Calculated properties

crystal & method & valence band offset ΔE$_v$ (positive if lower in BaZrO$_3$) [eV] & conduction band offset ΔE$_c$ (positive if lower in BaZrO$_3$) [eV] \\
\hline
Fm-3m NaF(100) on Pm-3m BaZrO3(100) & r²SCAN+rVV10 with HSE06 band edges & -2.84 & 1.32 \\